Task: estimate the LAK on r2SCAN geometries result for 4H-SiC (P63mc) doped with 7.6×10²⁰ cm⁻³ Mg (1.56% of the Si sublattice) (periodic array of neutral dopants, site beside 4 C (quasi-cubic), at the undoped r2SCAN lattice, site symmetry 3m, no spin-orbit coupling) (remark: not checked against measurements; another form is close in energy, and other methods may prefer it).
Answer: spin-down (minority) shift on doping of the lowest branch of the split conduction band edge 0.010 eV, share of the minority-spin CBM spectral weight carried by the lowest split level 66 %, shift of the second-lowest minority-spin CBM-derived level upon doping 0.087 eV and spectral weight of the second-lowest-energy component of the split conduction band minimum in the minority-spin channel 32 %

Q: What does LAK on r2SCAN geometries give for Se-doped InAlP2 (P4̅m2), 1.56% Se_P, 3.4×10²⁰ cm⁻³ (ordered alloy, periodic array of neutral dopants, at the undoped r2SCAN lattice, no spin-orbit coupling) (remark: not checked against measurements)?
A: The shift of the lowest split CBM level upon doping is -0.089 eV, the unfolding weight of the lowest-energy CBM sublevel is 43 %, the change in energy on doping of the second-lowest level arising from the conduction band edge splitting is 0.009 eV and the unfolding weight of the second CBM sublevel in order of increasing energy is 50 %.

Q: What does LAK on r2SCAN geometries give for diamond (Fd-3m) with Te on 3.12% of the C sites (5.5×10²¹ cm⁻³) (periodic array of neutral dopants, at the undoped r2SCAN lattice, site symmetry 3m, no spin-orbit coupling) (remark: not checked against measurements; another form is close in energy, and other methods may prefer it; its carriers are neither clearly free nor bound; the conduction band edge is ill-defined)?
A: The shift of the lowest split CBM level upon doping is -0.920 eV, the unfolding weight of the lowest-energy CBM sublevel is 64 %, the change in energy on doping of the second-lowest level arising from the conduction band edge splitting is 0.139 eV and the unfolding weight of the second CBM sublevel in order of increasing energy is 25 %.

Task: estimate the HSE06 on r2SCAN geometries result for substitutionally Sb-doped Zn2SnO4 (P4122) (6.25% of Zn sites, 1.5×10²¹ cm⁻³) (periodic array of neutral dopants, site beside 4 O, at the undoped r2SCAN lattice, site symmetry 2, no spin-orbit coupling) (remark: not checked against measurements).
Answer: shift of the lowest split CBM level upon doping -2.175 eV, unfolding weight of the lowest-energy CBM sublevel 32 %, change in energy on doping of the second-lowest level arising from the conduction band edge splitting 0.377 eV and unfolding weight of the second CBM sublevel in order of increasing energy 66 %

Q: What does r²SCAN give for GaAlAs2 in the P-4m2 structure with 3.12% substitution of As by Se (6.8×10²⁰ cm⁻³) (ordered alloy, periodic array of neutral dopants, at the undoped r2SCAN lattice, no spin-orbit coupling) (remark: not checked against measurements)?
A: The shift of the lowest split CBM level upon doping is -0.145 eV, the unfolding weight of the lowest-energy CBM sublevel is 36 %, the change in energy on doping of the second-lowest level arising from the conduction band edge splitting is -0.038 eV, the unfolding weight of the second CBM sublevel in order of increasing energy is 50 %, the doping-induced shift of the third-lowest CBM sublevel is 0.029 eV and the percentage spectral weight of the third-lowest split CBM level is 11 %.

Q: What does HSE06 on r2SCAN geometries give for Zn2SnO4 (P4122) with W on 6.25% of the Zn sites (1.5×10²¹ cm⁻³) (periodic array of neutral dopants, site beside 6 O, at the undoped r2SCAN lattice, site symmetry 2, no spin-orbit coupling) (remark: not checked against measurements)?
A: The majority-spin energy shift due to doping of the lowest-lying state of the split conduction band bottom is -0.573 eV, the fraction of the majority-spin conduction-band-edge spectral weight in the lowest of its split levels is 17 %, the energy shift upon doping of the second-lowest majority-spin level of the split conduction band minimum is -0.171 eV and the spectral weight of the second-lowest CBM-derived level (majority spin) is 81 %.

Task: estimate the TASK on r2SCAN geometries result for SiGe (F-43m) with V on 3.12% of the Ge sites (7.3×10²⁰ cm⁻³) (ordered alloy, periodic array of neutral dopants, at the undoped r2SCAN lattice, no spin-orbit coupling) (remark: not checked against measurements; the conduction band edge is ill-defined).
Answer: majority-spin energy shift due to doping of the lowest-lying state of the split conduction band bottom -0.048 eV, fraction of the majority-spin conduction-band-edge spectral weight in the lowest of its split levels 31 %, energy shift upon doping of the second-lowest majority-spin level of the split conduction band minimum 0.234 eV and spectral weight of the second-lowest CBM-derived level (majority spin) 58 %

Q: What does r²SCAN give for Ge (Fd-3m) with Mn on 1.56% of the Ge sites (6.8×10²⁰ cm⁻³) (periodic array of neutral dopants, at the undoped r2SCAN lattice, no spin-orbit coupling, conduction band edge taken at L) (remark: not checked against measurements; its carriers are neither clearly free nor bound)?
A: The majority-spin energy shift due to doping of the lowest-lying state of the split conduction band bottom is -0.007 eV, the fraction of the majority-spin conduction-band-edge spectral weight in the lowest of its split levels is 12 %, the energy shift upon doping of the second-lowest majority-spin level of the split conduction band minimum is 0.070 eV, the spectral weight of the second-lowest CBM-derived level (majority spin) is 67 %, the doping shift of the third-lowest level of the split conduction-band edge in the majority-spin channel is 0.311 eV and the spectral weight of the third-lowest level into which the conduction band edge splits, majority spin is 12 %.

Q: What does r²SCAN give for cubic SrTiO3 (Pm-3m) with a 3.7% Ge fraction on the Ti sublattice (6.2×10²⁰ cm⁻³) (periodic array of neutral dopants, at the undoped r2SCAN lattice, no spin-orbit coupling) (remark: not checked against measurements)?
A: The shift of the lowest split CBM level upon doping is 0.023 eV, the unfolding weight of the lowest-energy CBM sublevel is 88 %, the change in energy on doping of the second-lowest level arising from the conduction band edge splitting is 0.230 eV and the unfolding weight of the second CBM sublevel in order of increasing energy is 9 %.

Q: What does LAK on r2SCAN geometries give for cubic BN (F-43m) doped with C on 6.25% of the B sites (5.3×10²¹ cm⁻³) (periodic array of neutral dopants, at the undoped r2SCAN lattice, site symmetry 3m, no spin-orbit coupling) (remark: not checked against measurements; the conduction band edge is ill-defined)?
A: The majority-spin energy shift due to doping of the lowest-lying state of the split conduction band bottom is -2.497 eV, the fraction of the majority-spin conduction-band-edge spectral weight in the lowest of its split levels is 13 %, the energy shift upon doping of the second-lowest majority-spin level of the split conduction band minimum is 0.046 eV, the spectral weight of the second-lowest CBM-derived level (majority spin) is 66 %, the doping shift of the third-lowest level of the split conduction-band edge in the majority-spin channel is 0.727 eV and the spectral weight of the third-lowest level into which the conduction band edge splits, majority spin is 17 %.

Task: estimate the TASK on r2SCAN+rVV10 geometries result for 2H-MoTe2 (space group P63/mmc) with Ru replacing 4.17% of the Mo atoms (5.4×10²⁰ cm⁻³) (bulk layered crystal, periodic array of neutral dopants, at the undoped r2SCAN+rVV10 lattice, site symmetry mm2, no spin-orbit coupling) (remark: not checked against measurements; another form is close in energy, and other methods may prefer it).
Answer: shift of the lowest split CBM level upon doping -0.047 eV, unfolding weight of the lowest-energy CBM sublevel 39 %, change in energy on doping of the second-lowest level arising from the conduction band edge splitting 0.010 eV, unfolding weight of the second CBM sublevel in order of increasing energy 15 %, doping-induced shift of the third-lowest CBM sublevel 0.078 eV and percentage spectral weight of the third-lowest split CBM level 11 %

Q: What does r2SCAN on r2SCAN+rVV10 geometries give for 2H-MoTe2 (space group P63/mmc) with Hf replacing 4.17% of the Mo atoms (5.4×10²⁰ cm⁻³) (bulk layered crystal, periodic array of neutral dopants, at the undoped r2SCAN+rVV10 lattice, site symmetry mm2, no spin-orbit coupling) (remark: not checked against measurements; another form is close in energy, and other methods may prefer it; its carriers are neither clearly free nor bound)?
A: The majority-spin energy shift due to doping of the lowest-lying state of the split conduction band bottom is -0.218 eV, the fraction of the majority-spin conduction-band-edge spectral weight in the lowest of its split levels is 15 %, the energy shift upon doping of the second-lowest majority-spin level of the split conduction band minimum is 0.000 eV, the spectral weight of the second-lowest CBM-derived level (majority spin) is 31 %, the doping shift of the third-lowest level of the split conduction-band edge in the majority-spin channel is 0.060 eV and the spectral weight of the third-lowest level into which the conduction band edge splits, majority spin is 44 %.

Q: What does TASK on r2SCAN geometries give for BAs (F-43m) at 3.12% O occupancy of the As site (1.1×10²¹ O atoms per cm³) (periodic array of neutral dopants, at the undoped r2SCAN lattice, site symmetry mm2, no spin-orbit coupling) (remark: not checked against measurements; another form is close in energy, and other methods may prefer it)?
A: The spin-down (minority) shift on doping of the lowest branch of the split conduction band edge is -0.218 eV, the share of the minority-spin CBM spectral weight carried by the lowest split level is 37 %, the shift of the second-lowest minority-spin CBM-derived level upon doping is 0.091 eV, the spectral weight of the second-lowest-energy component of the split conduction band minimum in the minority-spin channel is 23 %, the ΔE on doping of the third-lowest level into which the CB edge splits, minority spin is 0.415 eV and the minority-spin spectral weight of the third-lowest split conduction-band-edge level is 35 %.

Task: estimate the r²SCAN result for InAs (F-43m) with F on 3.12% of the As sites (5.6×10²⁰ cm⁻³) (periodic array of neutral dopants, at the undoped r2SCAN+rVV10 lattice, site symmetry mm2, no spin-orbit coupling) (remark: not checked against measurements).
Answer: shift of the lowest split CBM level upon doping -0.995 eV, unfolding weight of the lowest-energy CBM sublevel 10 %, change in energy on doping of the second-lowest level arising from the conduction band edge splitting 0.326 eV and unfolding weight of the second CBM sublevel in order of increasing energy 68 %

Task: estimate the LAK on r2SCAN geometries result for cubic SrTiO3 (Pm-3m) with a 3.7% Sn fraction on the Ti sublattice (6.2×10²⁰ cm⁻³) (periodic array of neutral dopants, at the undoped r2SCAN lattice, no spin-orbit coupling) (remark: not checked against measurements; forms that distort the whole host were lower).
Answer: shift of the lowest split CBM level upon doping 0.028 eV, unfolding weight of the lowest-energy CBM sublevel 82 %, change in energy on doping of the second-lowest level arising from the conduction band edge splitting 0.318 eV and unfolding weight of the second CBM sublevel in order of increasing energy 14 %

Q: What does LAK on r2SCAN geometries give for BAs (F-43m) at 3.12% Si occupancy of the B site (1.1×10²¹ Si atoms per cm³) (periodic array of neutral dopants, at the undoped r2SCAN lattice, no spin-orbit coupling) (remark: not checked against measurements)?
A: The shift of the lowest split CBM level upon doping is -0.127 eV, the unfolding weight of the lowest-energy CBM sublevel is 86 %, the change in energy on doping of the second-lowest level arising from the conduction band edge splitting is -0.070 eV and the unfolding weight of the second CBM sublevel in order of increasing energy is 12 %.

Q: What does TASK on r2SCAN geometries give for 4H-SiC (P63mc) with a substitutional Tl concentration of 1.3×10²¹/cm³ (2.78% of C lattice sites) (periodic array of neutral dopants, site beside 4 Si (hexagonal), at the undoped r2SCAN lattice, site symmetry 3m, no spin-orbit coupling) (remark: not checked against measurements; another form is close in energy, and other methods may prefer it)?
A: The spin-down (minority) shift on doping of the lowest branch of the split conduction band edge is -0.030 eV, the share of the minority-spin CBM spectral weight carried by the lowest split level is 72 %, the shift of the second-lowest minority-spin CBM-derived level upon doping is 0.205 eV and the spectral weight of the second-lowest-energy component of the split conduction band minimum in the minority-spin channel is 13 %.

Q: What does LAK on r2SCAN geometries give for F-43m AlAs containing 3.4×10²⁰ cm⁻³ of S_As defects (1.56% of As sites) (periodic array of neutral dopants, at the undoped r2SCAN lattice, no spin-orbit coupling) (remark: not checked against measurements)?
A: The shift of the lowest split CBM level upon doping is -0.072 eV, the unfolding weight of the lowest-energy CBM sublevel is 31 %, the change in energy on doping of the second-lowest level arising from the conduction band edge splitting is -0.011 eV and the unfolding weight of the second CBM sublevel in order of increasing energy is 66 %.